Calculated properties

At the SOGGA11 level, a neutral zirconium antisite on the antimony site (Zr_Sb) in tetragonal ZrPd9Sb2 [P4/mmm] (24-atom supercell) shows a DOS near EF (about ±0.4 eV) of 0.402 states/eV per atom.
According to SOGGA11, a neutral bismuth antisite on the tellurium site (Bi_Te) (site 1 of 3) in rhombohedral Sn4BiTe5 [R-3m] (30-atom supercell) has a DOS near EF (about ±0.4 eV) of 0.372 states/eV per atom.